Simulation summary

| Compound | Space group | Method | Remark | Result |
|---|---|---|---|---|
| AgIn$_5$S$_4$Se$_4$ | P-42m | GGA-PBEsol | - | C$_{33}$ 36.16 GPa; C$_{44}$ 17.85 GPa; Voigt-Reuss-Hill Poisson ratio ν$_{VRH}$ 0.290; polycrystalline longitudinal elastic wave velocity v$_l$ 3.127 km s⁻¹; transverse wave speed c$_T$ in a polycrystalline solid 1.701 km s⁻¹; θ$_D$ from the mean sound velocity 189.7 K |
| MgYAlSi$_2$ | P3m1 | HSE | - | C$_{33}$ 131.9 GPa; C$_{44}$ 57.98 GPa; Voigt-Reuss-Hill Poisson ratio ν$_{VRH}$ 0.213; polycrystalline longitudinal elastic wave velocity v$_l$ 6.845 km s⁻¹; transverse wave speed c$_T$ in a polycrystalline solid 4.131 km s⁻¹; θ$_D$ from the mean sound velocity 491.4 K |
| Nb$_5$Ru | P4/mmm | GGA-PBEsol | - | C$_{33}$ 326.0 GPa; C$_{44}$ 50.01 GPa; Voigt-Reuss-Hill Poisson ratio ν$_{VRH}$ 0.375; polycrystalline longitudinal elastic wave velocity v$_l$ 5.510 km s⁻¹; transverse wave speed c$_T$ in a polycrystalline solid 2.467 km s⁻¹; θ$_D$ from the mean sound velocity 323.6 K |
| HfTiSi | P-62m | GGA-PBEsol | - | C$_{33}$ 208.8 GPa; C$_{44}$ 116.9 GPa; Voigt-Reuss-Hill Poisson ratio ν$_{VRH}$ 0.244; polycrystalline longitudinal elastic wave velocity v$_l$ 5.759 km s⁻¹; transverse wave speed c$_T$ in a polycrystalline solid 3.352 km s⁻¹; θ$_D$ from the mean sound velocity 432.6 K |
| BaZnGa2Ge | I-4m2 | GGA-PBEsol | - | C$_{33}$ 93.76 GPa; C$_{44}$ 32.68 GPa; orientationally averaged unscreened plasma frequency 4.096 eV; intraband plasma frequency ω$_p$ (E ∥ ab) 4.552 eV; free-carrier plasma energy in the c direction 2.979 eV; ρ × λ (directional average) 19.82 10⁻¹⁶ Ω m² |
| RbMgBiBr$_6$ | P312 | GGA-PBEsol | - | C$_{33}$ 10.92 GPa; C$_{44}$ 5.46 GPa; Voigt-Reuss-Hill Poisson ratio ν$_{VRH}$ 0.327; polycrystalline longitudinal elastic wave velocity v$_l$ 2.196 km s⁻¹; transverse wave speed c$_T$ in a polycrystalline solid 1.113 km s⁻¹; θ$_D$ from the mean sound velocity 111.5 K |
| NaBiF4 | I4_1/amd, tetragonal | HSE12s | - | C$_{33}$ 145.5 GPa; C$_{44}$ 25.59 GPa; Voigt-Reuss-Hill Poisson ratio ν$_{VRH}$ 0.328; polycrystalline longitudinal elastic wave velocity v$_l$ 4.065 km s⁻¹; transverse wave speed c$_T$ in a polycrystalline solid 2.055 km s⁻¹; θ$_D$ from the mean sound velocity 283.2 K |
| Ca2Cu3Sb | R-3m | GGA-PBEsol | - | C$_{33}$ 92.14 GPa; C$_{44}$ 31.80 GPa; orientationally averaged unscreened plasma frequency 4.183 eV; intraband plasma frequency ω$_p$ (E ∥ ab) 3.306 eV; free-carrier plasma energy in the c direction 5.535 eV; ρ × λ (directional average) 16.55 10⁻¹⁶ Ω m² |
| NaCd2GaO4 | I-42m | WC | doubtful: it relaxed to a cell whose proportions differ from the given one's by over 8% | C$_{33}$ 61.22 GPa; C$_{44}$ 39.55 GPa; Voigt-Reuss-Hill Poisson ratio ν$_{VRH}$ 0.372; polycrystalline longitudinal elastic wave velocity v$_l$ 4.157 km s⁻¹; transverse wave speed c$_T$ in a polycrystalline solid 1.877 km s⁻¹; θ$_D$ from the mean sound velocity 258.3 K |
| Ca2ScIO6 | R3 | GGA-PBEsol | - | C$_{33}$ 132.4 GPa; C$_{44}$ 61.72 GPa; Voigt-Reuss-Hill Poisson ratio ν$_{VRH}$ 0.316; polycrystalline longitudinal elastic wave velocity v$_l$ 6.787 km s⁻¹; transverse wave speed c$_T$ in a polycrystalline solid 3.523 km s⁻¹; θ$_D$ from the mean sound velocity 498.4 K |
| NbIr$_4$ | I4/m | HISS | - | C$_{33}$ 564.4 GPa; C$_{44}$ 266.1 GPa; Voigt-Reuss-Hill Poisson ratio ν$_{VRH}$ 0.260; polycrystalline longitudinal elastic wave velocity v$_l$ 5.707 km s⁻¹; transverse wave speed c$_T$ in a polycrystalline solid 3.252 km s⁻¹; θ$_D$ from the mean sound velocity 441.7 K |
| KGaO2 | P63/mmc | LDA | - | C$_{33}$ 257.5 GPa; C$_{44}$ 55.80 GPa; Voigt-Reuss-Hill Poisson ratio ν$_{VRH}$ 0.281; polycrystalline longitudinal elastic wave velocity v$_l$ 6.656 km s⁻¹; transverse wave speed c$_T$ in a polycrystalline solid 3.674 km s⁻¹; θ$_D$ from the mean sound velocity 537.4 K |
| RbGaPH | P6$_3$mc | GGA-PBEsol | - | C$_{33}$ 54.36 GPa; C$_{44}$ 26.45 GPa; Voigt-Reuss-Hill Poisson ratio ν$_{VRH}$ 0.226; polycrystalline longitudinal elastic wave velocity v$_l$ 4.523 km s⁻¹; transverse wave speed c$_T$ in a polycrystalline solid 2.691 km s⁻¹; θ$_D$ from the mean sound velocity 321.5 K |
| CaMgS$_2$O$_8$ | R-3 | GGA-PBEsol | - | C$_{33}$ 91.36 GPa; C$_{44}$ 36.24 GPa; Voigt-Reuss-Hill Poisson ratio ν$_{VRH}$ 0.270; polycrystalline longitudinal elastic wave velocity v$_l$ 5.971 km s⁻¹; transverse wave speed c$_T$ in a polycrystalline solid 3.349 km s⁻¹; θ$_D$ from the mean sound velocity 497.6 K |
| LaSc$_2$Ga$_2$ | I4/mmm | GGA-PBEsol | - | C$_{33}$ 127.9 GPa; C$_{44}$ 44.35 GPa; Voigt-Reuss-Hill Poisson ratio ν$_{VRH}$ 0.269; polycrystalline longitudinal elastic wave velocity v$_l$ 4.733 km s⁻¹; transverse wave speed c$_T$ in a polycrystalline solid 2.659 km s⁻¹; θ$_D$ from the mean sound velocity 308.3 K |
| Zr$_3$O$_2$S | P6$_3$/mmc | GGA-PBEsol | - | C$_{33}$ 293.6 GPa; C$_{44}$ 141.9 GPa; Voigt-Reuss-Hill Poisson ratio ν$_{VRH}$ 0.314; polycrystalline longitudinal elastic wave velocity v$_l$ 6.593 km s⁻¹; transverse wave speed c$_T$ in a polycrystalline solid 3.432 km s⁻¹; θ$_D$ from the mean sound velocity 480.6 K |
| NiCo$_3$GeSi$_3$ | R3 | GGA-PBEsol | - | C$_{33}$ 364.2 GPa; C$_{44}$ 97.19 GPa; Voigt-Reuss-Hill Poisson ratio ν$_{VRH}$ 0.294; polycrystalline longitudinal elastic wave velocity v$_l$ 6.948 km s⁻¹; transverse wave speed c$_T$ in a polycrystalline solid 3.756 km s⁻¹; θ$_D$ from the mean sound velocity 560.9 K |
| Nb$_4$RuAlC$_2$ | P-6m2 | GGA-PBEsol | - | C$_{33}$ 374.8 GPa; C$_{44}$ 101.7 GPa; Voigt-Reuss-Hill Poisson ratio ν$_{VRH}$ 0.288; polycrystalline longitudinal elastic wave velocity v$_l$ 6.813 km s⁻¹; transverse wave speed c$_T$ in a polycrystalline solid 3.718 km s⁻¹; θ$_D$ from the mean sound velocity 513.0 K |
| LaRuRhAs$_2$ | I-4m2 | GGA-PBEsol | - | C$_{33}$ 108.1 GPa; C$_{44}$ 35.26 GPa; orientationally averaged unscreened plasma frequency 3.608 eV; intraband plasma frequency ω$_p$ (E ∥ ab) 3.395 eV; free-carrier plasma energy in the c direction 4.002 eV; ρ × λ (directional average) 17.86 10⁻¹⁶ Ω m² |
| Mg$_4$NbS$_5$ | I4/m | GGA-PBEsol | - | C$_{33}$ 222.9 GPa; C$_{44}$ 26.19 GPa; maximum phonon frequency at Γ (simulation cell) 333.0 cm-1; Voigt-Reuss-Hill Poisson ratio ν$_{VRH}$ 0.300; polycrystalline longitudinal elastic wave velocity v$_l$ 6.475 km s⁻¹; transverse wave speed c$_T$ in a polycrystalline solid 3.459 km s⁻¹ |
| HfSnTe6Zr | P312 | rVV10 | - | C$_{33}$ 41.08 GPa; C$_{44}$ 9.99 GPa; Voigt-Reuss-Hill Poisson ratio ν$_{VRH}$ 0.319 |
| Ag2MgGeTe4 | I-4 | GGA-PBEsol | - | C$_{33}$ 55.67 GPa; C$_{44}$ 18.36 GPa; Voigt-Reuss-Hill Poisson ratio ν$_{VRH}$ 0.361; polycrystalline longitudinal elastic wave velocity v$_l$ 3.375 km s⁻¹; transverse wave speed c$_T$ in a polycrystalline solid 1.572 km s⁻¹; θ$_D$ from the mean sound velocity 167.7 K |
| Ba$_2$AuCuP$_2$ | P-6m2 | GGA-PBEsol | - | C$_{33}$ 94.30 GPa; C$_{44}$ 35.86 GPa; orientationally averaged unscreened plasma frequency 2.196 eV; intraband plasma frequency ω$_p$ (E ∥ ab) 2.526 eV; free-carrier plasma energy in the c direction 1.305 eV; ρ × λ (directional average) 53.99 10⁻¹⁶ Ω m² |
| Sc$_2$GaSi$_2$ | P4/mbm | GGA-PBEsol | - | C$_{33}$ 183.8 GPa; C$_{44}$ 93.29 GPa; Voigt-Reuss-Hill Poisson ratio ν$_{VRH}$ 0.226; polycrystalline longitudinal elastic wave velocity v$_l$ 6.743 km s⁻¹; transverse wave speed c$_T$ in a polycrystalline solid 4.013 km s⁻¹; θ$_D$ from the mean sound velocity 515.3 K |